DFT results

| Formula | Symmetry | Case | Functional | Remark | Result |
|---|---|---|---|---|---|
| C3H5NS2 | P-1 | 4.5 GPa | r2SCAN+D3(BJ) | - | computed smallest direct gap 2.644 eV |
| iron cobalt platinum nitride (FeCo2PtN) | P4/mmm | - | PBEsol | - | elastic stiffness constant C13 156.7 GPa; elastic stiffness constant C33 432.9 GPa; elastic stiffness constant C44 102.9 GPa; maximum site-projected spin moment 2.577 Bohr magnetons; magnetocrystalline anisotropy energy (positive for an easy axis) -0.055 meV per atom; Ku -0.825 MJ/m³ |
| tantalum niobium nickel silicide (TaNbNi2Si2) | Pmn2_1 | 16 GPa | r²SCAN | - | largest Si–ligand distance in the first coordination shell 2.600 angstrom; volume change -5.936 % |
| intermetallic Cu5Zn4Tl | P4/mmm | - | BEEF-vdW | - | D(E) averaged from about 0.2 eV below to about 0.2 eV above EF 0.243 states/eV per atom |
| intermetallic Co2Pt2CuRu2 | Pm | - | PBEsol | - | D(E) averaged from about 0.4 eV below to about 0.4 eV above EF 1.171 states/eV per atom; spin polarisation of the electronic states near the Fermi level -15.51 %; maximum site-projected spin moment 1.779 Bohr magnetons |
| C4H10N4Se2 | P2_1/c | - | HSE06+BSE | - | lowest direct exciton binding energy 1.262 eV |
| Mg2Pt9Ir | P4/mmm | - | TM | doubtful | mean atomic volume 14.9 Å³ per atom |
| RbCaSbBr6 | P312 | - | r²SCAN | - | G_VRH 4.54 GPa; E_Hill 12.04 GPa; elastic stiffness constant C11 24.79 GPa; elastic stiffness constant C12 14.36 GPa; elastic stiffness constant C13 8.73 GPa |
| intermetallic NbW6Mo | P4/mmm | - | PBEsol | - | unit-cell parameter a 4.469 angstrom; c-axis lattice parameter 6.338 angstrom; mass density 16.95 g/cm^3; avg. NN distance rNN 2.736 angstrom |
| ZnInAsSe | R3m | (0001) biaxial strain, ε∥ = +4.5%, ε⊥ = 0 | SevenNet-0 (machine-learned potential) | - | strain energy per atom 32.21 meV per atom; average in-plane stress (σxx + σyy)/2 (tensile > 0) 3.791 GPa |
| intermetallic TiCoNi2 | P4/mmm | (001) in-plane biaxial strain of -2% | PBEsol | - | D(E) averaged from about 0.2 eV below to about 0.2 eV above EF 0.719 states/eV per atom; average Fermi velocity 2.213 10⁵ m/s; spin polarisation of the electronic states near the Fermi level -51.14 %; maximum site-projected spin moment 0.466 Bohr magnetons; magnetocrystalline anisotropy energy (positive for an easy axis) 0.004 meV per atom; Ku 0.058 MJ/m³ |
| SnC14Si | R3m | - | r²SCAN | - | mass density 4.405 g/cm^3; avg. NN distance rNN 1.601 angstrom; unit-cell parameter a 2.645 angstrom; c-axis lattice parameter 58.79 angstrom; ⟨d⟩ from the C site to its 4 NNs 1.666 angstrom |